First-principles data

| Crystal | Space group | System | Functional | Remark | Result | experimental value |
|---|---|---|---|---|---|---|
| Al₅Ni₄Ru | C2/m | (100)-oriented surface, film 11.8 angstroms in thickness | HSE12s | - | work function φ 4.23 eV | - |
| Ag₃PSe₄ | Pmn2₁ | Nb on the Ag site (site 2 of 2), 1 of 12 replaced | PET-MAD-S 1.6 (machine-learned potential) | - | substitution energy 0.16 eV | - |
| ordered Ba₀.₅Sr₀.₅ | - | (101̄0) thin film, around 11 angstroms thick, outermost barium swapped out for cesium | PBEsol+SOC | - | work function φ 2.21 eV | - |
| AlTa₂TiC₂ | P6₃/mmc | Sn on the Al site, 1 of 8 replaced | HISS | - | DOS near EF (about ±0.4 eV) 0.231 states/eV per atom | - |
| Zn₂AgY₅ | Fmmm | neutral antisite Zn on the Ag sublattice, supercell of 32 atoms | LDA | - | DOS near EF (about ±0.4 eV) 1.204 states/eV per atom | - |
| ZnMg₂S₂Se | Cmc2₁ | - | DD-RSH-CAM | - | calculated bandgap 4.57 eV | - |
| Ag₃Ti₄ | I4/mmm | - | r2SCAN | - | enthalpy of formation -0.06 eV/atom | - |
| Ga₂S₃ | Cm | - | HSEsol | - | calculated smallest direct gap 2.498 eV | Ga2S3 (α, monoclinic, Cc): optical gap = 3.44 eV |
| InLa₈Mg₂ | C2/m | (001)-oriented surface, film 15.2 angstroms in thickness | r2SCAN+SOC | - | work function φ 2.99 eV | - |
| VNbTa₄N₆ | P6̄ | neutral vacant N site, supercell of 36 atoms | HSE06 | - | DOS near EF (about ±0.4 eV) 0.123 states/eV per atom; spin polarization around the Fermi energy 23.07 %; total spin magnetic moment of the cell 1.608 μ_B; maximum local spin moment 1.182 μ_B | - |
| Zn₄Cu₃La₂Mg | P4̄m2 | neutral antisite La on the Mg sublattice, supercell of 40 atoms | HSE06 | - | DOS near EF (about ±0.4 eV) 0.586 states/eV per atom | - |
| Cu₁₃Pd₂ | P1̄ | neutral vacant Cu site (site 4 of 7), supercell of 30 atoms | r2SCAN | - | average nearest-neighbor outward relaxation at the defect site -0.019 angstrom; maximum change in position of a host atom 0.063 angstrom | - |
| Ta₂O₅ | Cmmm | Ce on the Ta site, 1 of 12 replaced | HSE06 | - | calculated maximum gap around the Fermi energy 3.724 eV; calculated energy separation between the highest filled and lowest empty states 0.000 eV | undoped Ta2O5 (phase not stated): band gap = 3.9 eV |
| PbNbF6 | Fm-3m | (001) surface, 8.8 Å film | r2SCAN+SOC | doubtful: a missing or small moment may come from starting with too little spin, or none | DOS near EF (about ±0.2 eV) 0.955 states/eV per atom | - |
| Sn₄MoS₁₀ | C2/m | free-standing 2D crystal, 2 layers thick | r2SCAN | - | magnetization M 0.13 μB/atom | - |
| Sn₂AuCo₃ | P3̄m1 | (101̄0)-oriented surface, film 3.7 angstroms in thickness | MACE-MPA-0 (machine-learned potential) | - | surface energy 0.93 J/m² | - |
| luzonite Cu₃AsS₄ | - | Ni on the As site, 1 of 5 replaced | PBEsol+DMFT | - | largest local d moment surviving at long times in the paramagnet 0.338 μ_B; largest instantaneous d-electron local moment 1.153 μ_B | - |
| NbSe₂Cl₂ | P1̄ | free-standing 2D crystal, 2 layers thick | r2SCAN+D3(BJ) | - | calculated bandgap 1.30 eV | - |
| Rh₂P₂SeS | P2₁ | - | r2SCAN | - | volume per atom 15.8 Å³ per atom | - |
| Ru₃NbTa₂GeSi₂ | Amm2 | - | LAK | - | DOS near EF (about ±0.4 eV) 0.553 states/eV per atom | - |
| Ag₄Pd₂Ca | I4/mmm | neutral Ag interstitial, 28 atoms per supercell, pure elements as reference | r2SCAN+SOC | doubtful: it includes the strain energy of another functional's geometry | defect formation enthalpy ΔHf 2.67 eV | - |
| Al₁₂Ga₃Zn | P4/mmm | neutral vacant Al site (site 1 of 5), supercell of 32 atoms | r2SCAN | - | average nearest-neighbor outward relaxation at the defect site -0.074 angstrom; maximum change in position of a host atom 0.129 angstrom | - |
| ScMg₂SbO₆ | R3 | neutral antisite Sb on the Mg sublattice (site 2 of 2), 40 atoms per supercell, pure elements as reference | LDA | doubtful: it includes the strain energy of another functional's geometry | defect formation enthalpy ΔHf 6.40 eV | - |
| γ-FeLiO₂ | - | (001)-oriented surface, film 4.1 angstroms in thickness | LDA | - | magnetization M 1.05 μB/atom | - |
| Sn₂AgRh₂ | P4/mbm | (100)-oriented surface, film 11.3 angstroms in thickness | BEEF-vdW | - | work function φ 4.67 eV | - |
| NiPtNb₂ | P4/mmm | neutral vacant Pt site, supercell of 32 atoms | PBEsol | - | DOS near EF (about ±0.4 eV) 0.804 states/eV per atom | - |
| α-Cu3V2O8 | P-1 | B substituting for Cu (5-fold site), 1 in 6 | r2SCAN | - | total spin magnetic moment of the cell 4 μ_B; maximum local spin moment 0.667 μ_B | - |
| Ta9Nb2 | C2/m | (100) surface, 7.7 Å film | HSE12 | - | calculated bandgap 0.00 eV | - |
| Ni₅MnSe₈ | I4̄m2 | Fe on the Ni site (6-fold site), 1 of 10 replaced | r2SCAN | doubtful | DOS near EF (about ±0.4 eV) 0.504 states/eV per atom; spin polarization around the Fermi energy -41.65 %; total spin magnetic moment of the cell 6.317 μ_B; maximum local spin moment 3.867 μ_B | - |
| AgAu₄La₂Ge₃ | P4̄m2 | neutral vacant Au site (site 3 of 3), 30 atoms per supercell, pure elements as reference | r2SCAN | - | defect formation enthalpy ΔHf 0.42 eV | - |
| Ga₅Fe | I4/mcm | Al on the Fe site, 1 of 8 replaced | r2SCAN+rVV10 | doubtful: it includes the strain energy of another functional's geometry | substitution energy 0.90 eV | - |
| InGa2P3 | Pmn21 | C substituting for P (next to 1 Ga and 3 In), 1 in 12 | LDA | - | substitution energy 2.87 eV | - |